Compound & Symmetry & Method & Remark & Enthalpy of formation [eV per atom] \\
\hline
Cu2HgSnTeSe3 & Cm & MACE-MPA-0 (machine-learned potential) & - & -0.26 \\
ScHf2B6 & P6/mmm & WC & - & -1.03 \\
Nb4C2SnS & P-6m2 & HSE06 hybrid DFT & - & -0.77 \\
VRh4 & I4/m & DFT (PBEsol) & - & -0.25 \\
CoAlCu & I4mm & r2SCAN meta-GGA & - & -0.14 \\
W4ZnGeC2 & P-6m2 & PET-OMAD-S (machine-learned potential) & - & 0.11 \\
HfZr2In9 & Fmmm & SG4 & - & -0.26 \\
Ag2SiSe3 & Cmc21 & HSE06 hybrid DFT & - & -0.36 \\
LiYRhBi & F-43m & DFT (PBEsol) & - & -0.69 \\
KNa2LaI6 & R3 & r2SCAN meta-GGA & - & -1.77 \\
ZrTa2TiSi2 & Cm & HSE06 hybrid DFT & doubtful: it includes the strain energy of another functional's geometry & -0.71 \\
BaSr2Mg2O5 & C2/m & HSE06 hybrid DFT & - & -2.49 \\